r²SCAN+rVV10 shifted to the HSE06 gap run on C12H8AgN3O3S (P-1) finished: 589 nm refractive index along an indicatrix axis inclined at 38° to a = 1.69, refractive index at 589 nm at 20° to the c axis = 2.05, 589 nm refractive index along an indicatrix axis inclined at 52° to a = 2.26
r2SCAN run on Ca2TaIr4Ga3 (P-4m2) finished: minimum iridium–gallium bond distance d_min = 2.48 Å, minimum tantalum–iridium bond distance d_min = 2.55 Å, minimum calcium–gallium bond distance d_min = 3.14 Å
r²SCAN+U+rVV10 run on Co(H2PO2)Cl·H2O (Pbca) finished: energy above the ground-state hull = 15 meV atom⁻¹, density ρ = 2.64 g/cc
r²SCAN shifted to the HSE06 gap + SOC run on thallium yttrium bismuth selenide (Tl2YBiSe4) (P2/m, #10) finished: calculated onset–gap separation (E_onset − E_gap) = 0.65 eV, photon energy at which the direct absorption coefficient reaches 10 μm⁻¹ = 1.65 eV, coefficient of direct absorption for 589 nm light = 23 per μm, maximum theoretical PV efficiency for a 0.5-micrometer-thick absorber (direct absorption only) = 5.6 %